When the InGa2PAs2 (11-20) surface (space group P3m1) (10.3 Å thick) is calculated with PET-OMat-S (machine-learned potential), the surface formation energy is 0.47 J/m2.
When the TaNbCN (100) surface (space group Imm2) (6.0 Å thick) is calculated with GGA-PBE, the surface formation energy is 2.69 J/m2.
We ran GGA-PBE on the K2Au2GeSe4 (010) surface (space group Fddd) (7.0 Å thick) and found that its surface formation energy is 0.14 J/m2.
We ran GGA-PBEsol on the CsKS (110) surface (space group F-43m) (10.9 Å thick) and found that its surface formation energy is 0.19 J/m2.
When the (11-20) surface of Al2CS (space group R-3m) (4.8 Å film) is calculated with GGA-PBEsol (remark: doubtful: it includes the strain energy of another functional's geometry), the surface formation energy is 1.78 J/m2.
We ran r²SCAN on the K2CdZnBi2 (11-20) surface (space group P-6m2) (7.2 Å thick) and found that its surface formation energy is 0.36 J/m2.
We ran GGA-PBE on the IrPtSi2 (010) surface (space group Pmc21) (12.2 Å thick) and found that its surface formation energy is 2.08 J/m2.
We ran GGA-PBEsol on the W3GeSi5 (100) surface (space group Fmm2) (9.1 Å thick) and found that its surface formation energy is 2.42 J/m2.
When the SnGeSb2Se2Te3 (010) surface (space group Cm) (5.9 Å thick) is calculated with rev-vdW-DF2 (remark: doubtful: it includes the strain energy of another functional's geometry), the surface formation energy is 0.24 J/m2.
When the HgZnSeTe (11-20) surface (space group P3m1) (8.5 Å thick) is calculated with r²SCAN, the surface formation energy is 0.07 J/m2.
When the anatase IrO2 (001) surface (space group I41/amd) (9.6 Å thick) is calculated with GGA-PBEsol, the surface formation energy is 1.48 J/m2.
We ran PET-OMAD-S+D3(BJ) (machine-learned potential) on the (001) surface of Cd2P3I (space group C2/c) (11.1 Å film) and found that its surface formation energy is 1.00 J/m2.
When the InGaPSb (11-20) surface (space group P3m1) (4.2 Å thick) is calculated with GGA-PBE (remark: doubtful: it includes the strain energy of another functional's geometry), the surface formation energy is 0.35 J/m2.
When the HfZrO4 (010) surface (space group Pc) (5.0 Å thick) is calculated with LDA (remark: doubtful: it includes the strain energy of another functional's geometry), the surface formation energy is 2.00 J/m2.
We ran GGA-PBE on the NbWSi4 (010) surface (space group P21/m) (9.1 Å thick) and found that its surface formation energy is 2.17 J/m2.
We ran GGA-PBE on the orthorhombic IrSi (001) surface (9.4 Å thick) (remark: doubtful: it includes the strain energy of another functional's geometry) and found that its surface formation energy is 2.19 J/m2.
When the Ti3CN2 (10-10) surface (space group P-3m1) (7.9 Å thick) is calculated with GGA-PBE, the surface formation energy is 2.94 J/m2.
We ran GGA-PBEsol on the HgZnTe2 (11-20) surface (space group R3m) (8.9 Å thick) and found that its surface formation energy is 0.22 J/m2.
When the GaAlNAs (11-20) surface (space group P3m1) (5.3 Å thick) is calculated with GGA-PBE (remark: doubtful: it includes the strain energy of another functional's geometry), the surface formation energy is 0.39 J/m2.
When the (001) surface of Hf2Au (space group I4/mmm) (17.6 Å film) is calculated with LDA (remark: doubtful: it includes the strain energy of another functional's geometry), the surface formation energy is 3.01 J/m2.
When the Ti2HfCN2 (10-10) surface (space group P-3m1) (8.0 Å thick) is calculated with r²SCAN, the surface formation energy is 3.05 J/m2.
When the Cu3Au-type Ni3Mn (111) surface (6.1 Å thick) is calculated with PW91 (remark: doubtful: it includes the strain energy of another functional's geometry), the surface formation energy is 2.39 J/m2.
When the Pt3Cd (111) surface (space group Pm-3m) (9.2 Å thick) is calculated with GGA-PBEsol, the surface formation energy is 1.46 J/m2.
When the (100) surface of SrAgSeF (space group P4/nmm) (6.3 Å film) is calculated with GGA-PBEsol (remark: doubtful: it includes the strain energy of another functional's geometry), the surface formation energy is 0.71 J/m2.